Computed values

Task: estimate the r2SCAN result for ThBe13 (space group No. 226).
Answer: unscreened free-carrier plasma energy ħω_p 4.36 eV, lowest bulk plasmon energy 17.04 eV, solar-weighted absorptance of an optically thick sample 45 %, visible light transmittance of a 10 nm film 24 % and average imaginary part of the interband relative permittivity (800–2500 nm) 24